an independent-particle absorption spectrum (r2SCAN, shifted to HSE06's gap) run on wurtz-stannite Ag2CdGeS4 finished: threshold energy hν for an absorption coefficient of 1 per micron = 1.94 eV, independent-particle electronic dielectric constant = 5.95, independent-particle birefringence Δn in the long-wavelength limit = 0.075, zero-frequency IPA refractive index n(0) = 2.44, spread in the absorption edge across light polarizations = 0.32 eV, calculated offset of the absorption edge above Eg = 0.18 eV
r2SCAN+rVV10 with independent particles and HSE06's gap, where absorption reaches 1 per μm run on Tl2I3Br (I4mm, #107), gap: HSE06, wavelength: 1550, thickness: 500 (remark: by direct transitions alone, 0.39 eV above the indirect gap) finished: threshold energy hν for an absorption coefficient of 1 per micron = 2.52 eV
r2SCAN+rVV10 with independent particles and HSE06's gap, where absorption reaches 1 per μm run on KBaGeP2 (Fmmm) (remark: by direct transitions alone, 0.15 eV above the indirect gap) finished: threshold energy hν for an absorption coefficient of 1 per micron = 1.16 eV
r2SCAN with independent particles and G0W0's gap, where absorption reaches 1 per μm run on AlTiO3I (R-3, #148) (remark: by direct transitions alone, 0.11 eV above the indirect gap) finished: threshold energy hν for an absorption coefficient of 1 per micron = 3.46 eV
r2SCAN with independent particles and optB88-vdW's gap, where absorption reaches 1 per μm run on LuScSe3 (R-3, #148), gap: own, wavelength: 589, thickness: 500 (remark: by direct transitions alone, 0.20 eV above the indirect gap) finished: threshold energy hν for an absorption coefficient of 1 per micron = 1.66 eV
r2SCAN with independent particles and r2SCAN's gap, where absorption reaches 1 per μm run on Ca3SnH2 (Cmcm) finished: threshold energy hν for an absorption coefficient of 1 per micron = 1.07 eV
an independent-particle absorption spectrum (r2SCAN, shifted to HSE06's gap) run on K2TeO3 (potassium tellurite) (P-3, #147) (remark: by direct transitions alone, 0.22 eV above the indirect gap) finished: threshold energy hν for an absorption coefficient of 1 per micron = 4.98 eV
an independent-particle absorption spectrum (r2SCAN+D4, shifted to HSE06's gap) run on Li2TiS3 (C2/m, #12) (remark: by direct transitions alone, 0.36 eV above the indirect gap) finished: threshold energy hν for an absorption coefficient of 1 per micron = 1.95 eV
r2SCAN with independent particles and HSE06's gap, where absorption reaches 1 per μm run on KN3 (potassium azide) (C2/m, #12), gap: HSE06, wavelength: 589, thickness: 500 finished: threshold energy hν for an absorption coefficient of 1 per micron = 5.71 eV
r2SCAN with independent particles and HSE06's gap, where absorption reaches 1 per μm run on Nb9O21(PO4) (I-4, #82) (remark: by direct transitions alone, 0.57 eV above the indirect gap) finished: threshold energy hν for an absorption coefficient of 1 per micron = 4.26 eV
r2SCAN+rVV10 with independent particles and HSE06's gap, where absorption reaches 1 per μm run on KAuCl3 (C2/m, #12) (remark: by direct transitions alone, 0.04 eV above the indirect gap) finished: threshold energy hν for an absorption coefficient of 1 per micron = 1.41 eV
r2SCAN+rVV10 with independent particles and HSE06's gap, where absorption reaches 1 per μm run on beta-gallium(II) selenide (P63/mmc, #194) finished: threshold energy hν for an absorption coefficient of 1 per micron = 2.08 eV
an independent-particle absorption spectrum (r2SCAN, shifted to HSE06's gap) run on SbSeBr (antimony selenobromide) (Pnma, #62) (remark: by direct transitions alone, 0.37 eV above the indirect gap) finished: threshold energy hν for an absorption coefficient of 1 per micron = 2.22 eV
r2SCAN+rVV10 with independent particles and r2SCAN+rVV10's gap, where absorption reaches 1 per μm run on KNb2ReSe6 (P-6, #174) finished: threshold energy hν for an absorption coefficient of 1 per micron = 1.16 eV
r2SCAN+rVV10 with independent particles and HSE06's gap, where absorption reaches 1 per μm run on Rb2CuTaSe4 (Fddd, #70) (remark: by direct transitions alone, 0.22 eV above the indirect gap) finished: threshold energy hν for an absorption coefficient of 1 per micron = 3.14 eV
r2SCAN with independent particles and HSE06's gap, where absorption reaches 1 per μm run on GaAlSiO4 (Pna21) (remark: by direct transitions alone, 0.26 eV above the indirect gap) finished: threshold energy hν for an absorption coefficient of 1 per micron = 4.05 eV